Q: What does PBEsol on r2SCAN+rVV10 geometries give for rutile-phase TiO2 containing 1 Y and 1 V in place of Ti atoms per 16 formula units (lowest-energy configuration found, relaxed to zero stress, space group P1, parent rutile axes with a ≤ b) (remark: not checked against measurements; the rutile cell can't hold a distortion that may lower it)?
A: The a-axis Born effective charge averaged over the Y atoms is 4.08 e, the mean Born charge of yttrium in the b direction is 4.07 e, the avg. Y Born effective charge (BEC, cc component) is 5.38 e, the a-axis Born effective charge averaged over the O atoms is -2.94 e, the mean Born charge of oxygen in the b direction is -2.94 e and the avg. O Born effective charge (BEC, cc component) is -3.59 e.